Simulation summary

compound  space group  case  functional  WF [eV]
tetragonal HfNbAu  P4/nmm  (100)-oriented surface, 6.8 Å thick film  MS0  3.71
Ba3IrO6  -  (010) film, about 12 Å thick (on the ordered crystal's own axes), with Se for the outermost O  r2SCAN meta-GGA  4.00
trigonal LaGa$_{2}$Ge$_{2}$  P$\bar{3}$m1  (11$\bar{2}$0)-oriented surface, 6.6 Å thick film  r2SCAN meta-GGA  3.66
Mg2HfZr3N6  C2/m  (010) surface, 14.3 Å film  DFT (PBEsol)  2.81